Simulation summary

Crystal  Space group  Method  Remark  Undoped conductivity over relaxation time (best conducting, 300 K) [×10¹⁸ per Ω m s]  Undoped conductivity over relaxation time (best conducting, 600 K) [×10¹⁸ per Ω m s]  Undoped conductivity over relaxation time (best conducting, 900 K) [×10¹⁸ per Ω m s]  Undoped conductivity over relaxation time (second, 300 K) [×10¹⁸ per Ω m s]  Undoped conductivity over relaxation time (second, 600 K) [×10¹⁸ per Ω m s]  Undoped conductivity over relaxation time (second, 900 K) [×10¹⁸ per Ω m s]
Sc2SnTe4  C2/m  r2SCAN+SOC  The undoped crystal's own electrons and holes change the coefficient by 10 μV/K or more up to 10¹⁹ per cm³ at 300 K, up to 10²⁰ at 600 K and up to 10²⁰ at 900 K, and the second set's often at heavier doping and lower temperature too. Those values, of which some even have their sign reversed, hang on the gap, and on giving electrons and holes the same relaxation time. r2SCAN usually makes a gap too narrow. HSE06 gives these bands a gap of 0.27 eV  1.3  4.3  8.1  0.77  3.3  7.3